{"formula": "Pd3Se2", "sg": "Cmcm", "case": "Cl substituting for Se (8-fold site), 1 in 12", "xc": "hybrid DFT (HSE06)", "density of states within about 0.4 eV of the Fermi energy [states/eV per atom]": 0.434}
{"formula": "Mg11InY16Ga4", "sg": "I4/mmm", "xc": "DFT (r2SCAN)", "density of states within about 0.4 eV of the Fermi energy [states/eV per atom]": 0.777}